Calculated properties

With r2SCAN+rVV10//rev-vdW-DF2, we obtain for the formation of Co(CO)$_2$(NO)* and CO* from Co(CO)$_3$(NO)* on the Al/Co-terminated (110) facet of CoAl already carrying 17.6 Co adatoms per nm² (in-plane cell area 0.91 nm²) (remark: the same calculation in rev-vdW-DF2 missed its lab check on clean surfaces' barriers; the energy of spin polarization is rev-vdW-DF2's; only an estimate, as no saddle converged; the slab's lower magnetic state isn't used; further bonds break past the saddle) a transition-state energy relative to the gas-phase reactant of -5.28 eV.
Calculations on a surface O atom (bonded to Ir, and to Ta of the adsorbate; 0.7 Å above the adsorbate-free surface's top heavy atom) beside intact adsorbed TaF5 on Ir(111)-(2×2) with 0.25 ML of O in fcc sites (surface concentration Γ = 0.98 nm⁻²) with r2SCAN+rVV10 (remark: a bond of the surface opens) yield a bonded O–Ir distance of 1.96 Å and an O–Ta bond length to the adsorbate of 1.88 Å.
With r2SCAN+rVV10, we obtain for the etch step (*Ge)2GeCl2 + HF(g) → (*Ge)GeCl2F + *GeH (HF breaking the Ge-Ge back bond; once the site has reacted with 1 Cl2) on (100) germanium with a 2×1 dimer reconstruction and every dimer atom singly Cl-terminated (simulation cell of 1.28 nm²) (remark: this method missed its lab check on barriers; includes the strain of a crowded layer) an activation energy from the adsorbed state of 1.02 eV, a TS energy relative to isolated reactants of 0.63 eV, a reverse activation energy of 1.44 eV and an overall barrier height (largest energy of any state relative to any preceding state) of 1.02 eV.
Calculations on one Au adatom on the Rh(111) surface biaxially compressed by 3% with RPBE (remark: the same calculation in r2SCAN+rVV10 missed its lab check on metal adatoms) yield an energy change on adsorbing an isolated atom on the surface (negative if bound) of -2.377 eV.
Calculations on an In atom (bonded to 5 O; 3.69 Å from the defect) at interstitial H (charge -1; as H on metal; nearest metals Zn at 1.9 Å, Ga at 2.0 Å, In at 2.1 Å, In at 3.1 Å and In at 3.1 Å) in a-InGaZnO (In:Ga:Zn = 10:1:1) with HSE06 on r2SCAN geometries (remark: such values missed their lab check, which had only other elements; a learned potential made the glass; usually not the lowest form at this charge) yield a ¹¹⁵In quadrupolar coupling constant C_Q of 155 MHz.
Calculations on P migration by the interstitial mechanism in Ti (P63/mmc) with r2SCAN+rVV10 on rescaled r2SCAN geometries (remark: not checked against measurements; reaching this path from the most stable site may cost more) yield a migration barrier for 3D diffusion without ZPE correction of 1.05 eV and a migration energy E$_m$ for three-dimensional diffusion including r2SCAN ZPE of 1.02 eV.
Calculations on tin-doped Hf$_{0.5}$Zr$_{0.5}$O$_2$ in the polar Pca2_1 phase, Sn on 6.25% of cation sites (ε = 0% (biaxial), (001) film, Hf$_{15}$Zr$_{15}$Sn$_2$O$_{64}$ SQS supercell, uniform P reversal, oxygen moving across the cation planes via a Pbcm structure) with r2SCAN+rVV10 yield an anion switching displacement relative to the cations (mean) of 0.706 Å and an average effective charge carried by an anion during switching of -2.04 e.
Calculations on In on Hf's site next to Y on Hf's site in monoclinic HfO2 (P21/c) (charge -1, spin 1/2, about C1 symmetry, nucleus: O with 3 Hf at 2.06 to 2.13 Å, 2.54 Å from the atom with the most spin) with r2SCAN on HSE06 geometries (remark: this charge is never the stable one) yield a nuclear quadrupole coupling constant of ¹⁷O of -1.28 MHz and a spin-up minus spin-down electron count in the atom's Voronoi cell of 0.089 electrons.
With r2SCAN+rVV10, we obtain for isolated Cd atom on defective free-standing ML 1H-MoSe$_2$ (one V_Se, upper Se sublayer) (as-landed position, atom supplied from below) a net Bader charge of Cd of 0.09 e, a Hirshfeld spin moment of Cd of 0.00 μ_B, a M$_{tot}$ of 0.0 μ_B and a r$_{min}$(Cd–Se) of 3.44 Å.
With r2SCAN+rVV10 with HSE06 band edges, we obtain for Ta$_{i}$ in cristobalite-like GeSe$_2$ (I-42d) (dopant-favourable growth limit, μ_Ta − μ_Ta(elemental) = -1.97 eV) (remark: a lower state may be missing; the defect may not keep this charge in a larger cell; not checked against measurements) a charge-state -4 formation energy (E$_F$ at the VB maximum) of 11.36 eV.
Calculations on the reaction Hf* + 4 F* + 3 Htfac(g) → Hf vacancy + HfF(tfac)3(g) + 3 HF(g) (tfac = trifluoroacetylacetonate) at a top Hf atom (originally bonded to 6 F; already out on the surface, 6.3 Å from its lattice site) on F-terminated m-HfO$_2$(-111) (18.3 F nm⁻²) (on a reconstructed surface, cell area 1.31 nm²) with HSE06-D3(BJ)//r2SCAN+rVV10 (remark: r2SCAN+rVV10 missed its lab check on which materials etch; the surface has many rebuilt forms, and lower ones may exist; the surface is metastable, as it has a lower form) yield a ΔE$_{rxn}$ per atom removed (overall reaction) of 2.09 eV.
Calculations on tetragonal WSi$_2$(110) ∥ 3C-SiC(111) (Si-terminated) coincidence interface with Co on an Si site (solute replacing the most open Si atom, one per 0.71 nm², 4:9 surface-cell coincidence, 0.2° rotation, strain on SiC -1.7% and -2.5%) with r2SCAN (remark: not checked against measurements; an idealized interface, with no sites tried inside the SiC; may not be fully relaxed) yield an impurity segregation energy with respect to a substitutional lattice site in bulk WSi$_2$ (negative if bound) of -1.19 eV.
Calculations on Ru on Al's site in wurtzite AlN (P63mc) (charge 0, spin 1/2, about C1 symmetry, nucleus: Al with 4 N at 1.88 to 1.90 Å, 3.13 Å from the atom with the most spin) with HSE06 (remark: the isotropic part lacks core polarization) yield a ²⁷Al Fermi contact coupling A$_{iso}$ of 8.41 MHz and a ²⁷Al anisotropic hyperfine constant b (A∥ = a + 2b) of 0.85 MHz.
Calculations on the band of the symmetric Si-H stretch of SiH2 bonded to two Ge (one mode per cell) at the reacting site before the step SiH2* → Si* + H2(g) (bridging the two atoms of one dimer (Ge and Ge)) on otherwise H-covered Si(001)-2×1, with its top layer of Ge (2.4 nm² cell) with PBEsol (remark: not checked against measurements; rough, from few k-points) yield an IR band intensity per simulation cell (sum over both field directions parallel to the surface) of 0.0 km/mol.
With HISS, we obtain for an N vacancy near the Si$_3$N$_4$/polar-Al$_{0.25}$Ga$_{0.75}$N interfaces (interface 1 (Si$_3$N$_4$ against metal-polar (0001) Al$_{0.25}$Ga$_{0.75}$N), 3.9 Å into Al$_{0.25}$Ga$_{0.75}$N, bonded to 4 Ga) (remark: one site in one model; the same calculation in HSE06 missed its lab check) an effective U for charge state +2 of -0.08 eV, an effective U for charge state +1 of 2.53 eV and an effective U for charge state 0 of 0.28 eV.
Calculations on a shorted capacitor of wurtzite Al0.67Sc0.33N (0001) between Ti-ended TiN(111) electrodes (8 cation planes thick, ordered alloy with zigzag chains of the rarer cation, rock-salt TiN strained to fit the film, abrupt single-domain model, with Mo in place of the metal of the electrode's first plane at its top interface, polarized toward the top interface, planes counted from the interface that the polarization points away from) with r2SCAN+rVV10 (remark: not checked against measurements; the electrode is strained by up to 5.6%) yield a mean net Bader charge on the cations of cation layer 7 of 2.22 e and a mean net Bader charge on the cations of cation layer 8 of 1.98 e.
With HSE06 on r2SCAN geometries, we obtain for an O atom (bonded to 2 In and 2 Ga; to 2 In and 1 Ga without the defect; 3.58 Å from the defect) at interstitial H (charge -1; as a hydroxyl; nearest metals Ga at 2.4 Å, Ga at 2.5 Å, Ga at 2.7 Å, Ga at 2.8 Å and In at 3.2 Å) in a-InGaO (In:Ga = 1:2) (remark: such values missed their lab check; a learned potential made the glass; it may ionize in a larger cell; metals trap two of the electrons, and in HSE06 such forms are almost never as stable as charge +1) a C_Q(¹⁷O) of -3.44 MHz.
Calculations on t-phase Hf$_{0.5}$Zr$_{0.5}$O$_2$ (P42/nmc) anion-doped with Se on 6.25% of the anion sublattice (unstressed, disorder represented by a single Hf$_{16}$Zr$_{16}$O$_{60}$Se$_4$ quasirandom cell) with r2SCAN+rVV10 (remark: not checked against measurements; the tetragonal cell is distorted, and is tetragonal only on average) yield a calculated energy band gap (counting any defect levels) of 2.1 eV.
With PBEsol, we obtain for an Ag monomer at a close-packed step on Nb(110) a closest Nb contact distance at the base of the step of 2.70 Å, an adatom Bader charge at the step's foot of -0.54 e and a magnitude of the Hirshfeld spin moment at the step's foot of 0.00 μ_B.
With G0W0@ωB97X-D3(BJ)//ωB97X-D3(BJ), we obtain for gaseous WOCl4(C2H4) (name: tetrachloro(ethylene)oxotungsten) (remark: not checked against measurements) a binding energy of occupied level 13, counted from the highest, with levels of like energy grouped of 17.1 eV, a binding energy of occupied level 14, counted from the highest, with levels of like energy grouped of 20.3 eV, a binding energy of occupied level 15, counted from the highest, with levels of like energy grouped of 25.0 eV, a binding energy of occupied level 16, counted from the highest, with levels of like energy grouped of 25.3 eV, a binding energy of occupied level 17, counted from the highest, with levels of like energy grouped of 25.7 eV and a binding energy of occupied level 18, counted from the highest, with levels of like energy grouped of 29.6 eV.
With PBEsol, we obtain for the band of the Hf-C stretch of CH bonded to two C and Hf (mixed with the skeletal bend at CH bonded to two C and Hf; 2 modes per cell) at the reacting site after the step O-H* + HfCp2Me2 → O-Hf(C5H5)2Me* + CH4 on alpha-cristobalite SiO$_2$ (101) surface carrying 4.9 × 10¹⁴ single silanols/cm² (in-plane cell area of 1.6 nm²) (remark: not checked against measurements; the product may have lower forms; less sure, as it couples to atoms that were held; rough, from few k-points) an IR band intensity per simulation cell (sum over both field directions parallel to the surface) of 7.5 km/mol.
Calculations on the aqueous cleavage of the Si-B bond of SiH2(OH)-BH3⁻ (a cluster model of boron-doped silicon) by water (helped by NH3) (with 3 extra water molecules treated explicitly, 1 mol L⁻¹ etchant, direct pathway involving no adduct) with ωB97M-V/SMD//B3LYP-D4 (remark: this method missed its lab check; the change with temperature is unreliable) yield a largest free energy barrier at 80 °C measured from the reactants or any preceding minimum of 159.2 kJ mol⁻¹ and a log₁₀(k$_{TST}$/s⁻¹) per bond (80 °C, [etchant] = 1 M) of -10.7.
With CCSD(T) with measured sublimation enthalpies, we obtain for the reaction MoO2(acac)2(g) + 4/3 BH3(g) → Mo(s) + 4/3 BH2OC(CH3)(CHC(CH3)(O))(g) + 10/3 CO(g) + 3 H2(g) (acac: acetylacetonate) a reaction enthalpy ΔH at T = 298 K of 1.13 eV.
With HSE06 on r2SCAN geometries, we obtain for an In atom (bonded to 6 O; 3.87 Å from the defect) at an O vacancy holding one H (charge -1; as H on metal; the missing O was bonded to 3 In; nearest metals In at 1.7 Å, In at 1.9 Å, In at 2.2 Å, In at 3.3 Å and In at 3.7 Å) in a-InZnO (In:Zn = 2:1) (remark: such values missed their lab check, which had only other elements; a learned potential made the glass; it may ionize in a larger cell; metals trap two of the electrons, and in HSE06 such forms are almost never as stable as charge +1) a ¹¹⁵In quadrupolar coupling constant C_Q of -323 MHz.
Calculations on intact adsorbed Cl2 on bare GaN(10-10) (coverage 1.01 per nm²) with r2SCAN on r2SCAN+rVV10 geometries (remark: at best metastable, as a reacted form is lower) yield an adsorbate-induced vacuum level shift relative to the adsorbate-free surface of 0.85 eV.
With r2SCAN, we obtain for manganese interstitial migration in NbSi$_2$ (P6$_2$22) a q$_{Bader}$(Mn) at the transition state of -0.32 e, a m_Mn at the TS of 1.92 μ_B, a relaxation volume at the saddle point of 16.5 Å3, a minimum Mn-Si distance at the transition state of 2.11 Å and a minimum Mn-Nb distance at the transition state of 2.42 Å.
With r2SCAN, we obtain for a Zn atom (bonded to 4 O; 3.58 Å from the defect) at an O vacancy (charge +2; the missing O was bonded to 2 In and 2 Zn; nearest metals In at 2.1 Å, In at 2.2 Å, Zn at 2.4 Å, Zn at 2.7 Å and Zn at 3.3 Å) in a-InZnO (In:Zn = 1:1) (remark: not checked against measurements; a learned potential made the glass; without the cell's charged background, about 0.2 eV higher per unit of positive charge; with the core hole its sign may differ) a Zn 1s binding energy shift in the initial-state approximation, relative to the Zn mean in the pristine film of 0.09 eV and a defect-induced initial-state shift in the Zn 1s binding energy of the same atom of 0.11 eV.
Calculations on the reaction Si-O + H2 → Si-H + H-O of one molecule with one Si-O bond in amorphous phase of Al$_2$SiO$_5$ (single typical site: bond length 1.61 Å, Si under attack with 4 O neighbors, departing O with 2 Si neighbors and a bond angle of 144°) with PBE0-D3(BJ) on r2SCAN+rVV10 geometries (remark: the same calculation in r2SCAN+rVV10 missed its lab check on reaction energies; a learned potential made the glass; the search is unsure in glasses with a metal) yield a reaction energy relative to the gas-phase molecule and the pristine glass (negative = exothermic) of 1.46 eV.
With HSE06 on r2SCAN geometries, we obtain for a Ga atom (bonded to 5 O; 3.57 Å from the defect) at interstitial H (charge -1; as H on metal; nearest metals Ga at 1.6 Å, Ga at 2.0 Å, Ga at 3.1 Å, Ga at 3.6 Å and Ga at 3.6 Å) in Ga$_2$O$_3$ (amorphous) (remark: such values missed their lab check; a learned potential made the glass; usually not the lowest form at this charge) a nuclear quadrupole coupling constant C_Q of ⁷¹Ga of 9.6 MHz.
Calculations on an O atom (bonded to 3 Ga; 2.75 Å from the defect) at an O vacancy holding two H (charge 0; as two H on metals; the missing O was bonded to 3 Ga; nearest metals Ga at 1.6 Å, Ga at 2.1 Å, Ga at 2.4 Å, In at 3.3 Å and Ga at 3.4 Å) in a-InGaO (In:Ga = 1:1) with r2SCAN (remark: such values missed their lab check; a learned potential made the glass; includes a lasting rearrangement of the glass) yield a C_Q(¹⁷O) of 6.06 MHz and an EFG tensor asymmetry of 0.37.
Calculations on arsenic on the indium site near the HfO$_2$/InAs(001) interface (In-terminated InAs) (0.1 Å into the amorphous HfO2 from interface 2, the lower cation-terminated (001) face of InAs against HfO2, at a site bonded to 2 As + 3 O, Fermi level at the VBM of InAs, against grey As and tetragonal In) with HISS (remark: one site in one model; includes a wider rearrangement of the stack; a hybrid's energy for a metal is a doubtful reference; not checked against measurements) yield a formation energy for a defect charge of 0 of 0.69 eV.
Calculations on a Zn atom (bonded to 3 O and 1 H; to 4 O without the defect; 1.84 Å from the defect) at an O vacancy with one H 3.0 Å away (charge -1; as H on metal; the missing O was bonded to 1 Ga and 2 Zn; the metals nearest to the vacant site are Ga at 1.6 Å, Zn at 1.7 Å, Zn at 2.0 Å, Zn at 3.0 Å and Zn at 3.2 Å) in a-InGaZnO (In:Ga:Zn = 5:1:3) with r2SCAN (remark: not checked against measurements; a learned potential made the glass; it may ionize in a larger cell; metals trap two of the electrons, and in HSE06 such forms are almost never as stable as charge +1; without the cell's charged background, about 0.2 eV higher per unit of positive charge; with the core hole its sign may differ) yield a Zn 1s binding energy shift in the initial-state approximation, relative to the Zn mean in the pristine film of 0.53 eV and a defect-induced initial-state shift in the Zn 1s binding energy of the same atom of 0.68 eV.